| Formula | Space group | System | Functional | Remark | Result | experiment |
|---|---|---|---|---|---|---|
| Ca2PdH4 | I4/mmm, #139 | - | hybrid DFT (HSE06) | without LO-TO splitting | highest Γ-point phonon frequency 1814 cm^-1 | - |
| AlClBr2 | P1, #1 | - | rVV10 | - | volume 26 Å³/atom | - |
| chalcopyrite CuAlS2 | I-42d, #122 | +1% [001] uniaxial strain | DFT-PBEsol | - | wavenumber of the lowest-lying optical phonon at the Brillouin zone centre (negative if imaginary) 81.73 cm^-1; mean high-frequency relative permittivity 6.917; polarization-averaged long-wavelength refractive index 2.630; n_e − n_o 0.001 | unstrained CuAlS2 (chalcopyrite, I-42d): refractive index = 2.4 |
| Ti3ZrC2As2 | P3m1, #156 | - | DFT (r2SCAN) | - | average DOS within approximately ±0.2 eV of the Fermi level 0.639 states/eV per atom | - |
| Ga3AlN4 | R3m, #160 | -1.6% [11-20] uniaxial strain | PET-OMat-S (machine-learned potential) | without LO-TO splitting | highest Γ-point phonon frequency 758 cm^-1 | - |
| Ir6Ge2Si | P-6, #174 | - | HSEsol | - | computed band gap 0.0 eV | - |
| CsNbCl6 | R-3, #148 | at a pressure of 8 GPa | PET-MAD-S 1.6 (machine-learned potential) | - | volume 23 Å³/atom | - |
| MgSc3Co2 | P4/mmm | - | DFT-PBEsol | - | magnetic moment 0.2 μB/atom | - |
| InGaB2As4 | Amm2, #38 | - | DFT (r2SCAN) | - | enthalpy of formation 0.0 eV/atom | - |
| Al3PBi2 | P3m1, #156 | - | DFT-PBEsol | - | elastic tensor component C33 104.7 GPa; elastic tensor component C44 22.99 GPa; Poisson's ratio (Voigt–Reuss–Hill average) 0.287; v_L (polycrystal) 4.044 km/s; transverse sound velocity v_t of the polycrystalline aggregate 2.209 km/s; Debye temperature from elastic constants 242.3 K | - |
| SnSi7 | R3m | - | PBE0 | - | computed minimum direct energy gap 1.673 eV | - |
| CaMgZn2Cd | I-4m2 | - | r²SCAN+D4 | - | volume 22 Å³/atom | - |
| IrNi4Zn5 | P4/mmm, #123 | - | DFT-PBEsol | without LO-TO splitting | highest Γ-point phonon frequency 249 cm^-1 | - |
| Ni2In2SnSb | P-4m2, #115 | lattice fixed to that of Au2In2SnSb | DFT-PBEsol | - | ρ_0 × λ (∥ c) 21.39 10⁻¹⁶ Ω m² | - |
| KGaO2 | P63/mmc, #194 | - | DFT-PBEsol | - | effective mass of electrons 0.32 m0 | - |
| ScNi4Cu | F-43m, #216 | at a pressure of 2 GPa | r²SCAN+rVV10 | - | volume 12 Å³/atom | - |
| In5P2AsN2 | R3m | - | DFT-PBEsol | - | volume 22 Å³/atom | - |
| MgAg2SiTe4 | I-42m, #121 | under biaxial strain of -3% in the (100) plane | hybrid DFT (HSE06) | - | lattice parameter c 12.32 angstrom; density 5.264 g/cm^3; mean nearest-neighbour (NN) spacing 2.618 angstrom; distance from silver to the closest atom in its first coordination shell 2.755 angstrom; first-shell Ag bond distance (max.) 2.767 angstrom; out-of-plane strain normal to (100) 3.833 % | - |
| TaNbMo4 | P-3m1, #164 | - | DFT-PBEsol | without LO-TO splitting | highest Γ-point phonon frequency 258 cm^-1 | - |
| HfSeH2 | R-3m, #166 | under biaxial strain of -1% in the (0001) plane | rev-vdW-DF2 | - | total energy per atom referenced to zero strain 2.102 meV per atom; average in-plane stress (tensile positive) -2.615 GPa | - |
| Sr3InO | Pm-3m, #221 | lattice fixed to that of Ba3InO | BEEF-vdW | - | average DOS within approximately ±0.2 eV of the Fermi level 0.811 states/eV per atom | - |
| monoclinic Cu2SiS3 | Cc, #9 | [010], [100] shear strain component = +5.4% | PBEsol+D3(BJ) | - | total energy per atom referenced to zero strain 5.927 meV per atom; τ 2.030 GPa | - |
| K5AuO2Se | P4/mmm, #123 | - | MVS | doubtful | orientationally averaged effective hole mass (harmonic average) 2.470 m0 | - |
| TiTa2B4 | Immm, #71 | - | DFT (LDA) | - | enthalpy of formation -1.0 eV/atom | - |
| RhPt3Zn4 | P4/mmm, #123 | - | DFT (r2SCAN) | - | volume 14 Å³/atom | - |
| CaLu2SnO6 | R3 | - | MGGAC | doubtful | orientationally averaged effective hole mass (harmonic average) 4.544 m0 | - |
| Hf3Fe2Ni | P4/mmm | - | DFT (r2SCAN) | without LO-TO splitting | highest Γ-point phonon frequency 235 cm^-1 | - |
| MgSnS3 | R-3 | - | HSE06+D3(BJ) | without LO-TO splitting | highest Γ-point phonon frequency 382 cm^-1 | - |
| Zn4InGaO7 | P63/mmc | +1.2% biaxial strain in the (0001) plane | BEEF-vdW | - | computed band gap 1.0 eV | Zn4InGaO7 (amorphous): optical gap = 2.85 eV (298 K, nominal target composition, film Zn content differs, Tauc plot) |
| Cs3Rb3Cl2Br4 | C2, #5 | - | DFT-PBEsol | - | volume 41 Å³/atom | - |
| Zr3Nb2TiN6 | P3m1, #156 | - | DFT-PBEsol | - | computed band gap 0.0 eV | - |
| LiFeF4 | I-4 | - | DFT-PBEsol | doubtful | orientationally averaged effective hole mass (harmonic average) 5.229 m0 | - |